First-principles data

HSE06 run on Pb2MnI6 [P-31m] finished: theoretical band gap = 3.2 eV